Simulation summary

r2SCAN gives Cs3TeO3F3 (R3) (remark: doubtful) a directionally averaged hole effective mass (harmonic mean) of 7.480 m_e.